Simulation summary

With RPBE ΔSCF on r2SCAN+rVV10 geometries, we obtain for a Cl atom (bonded to 3 Ir of the surface) of reacted BCl3 (split into BCl2 (on Ir) and Cl (on Ir)) on bare Ir(111) (coverage 0.98 per nm²) (remark: its lab check passed, but had no case like this; other products may be lower) a core-level Cl 2p3/2 binding energy (from the Fermi level, calibrated to one measured line) of 198.83 eV.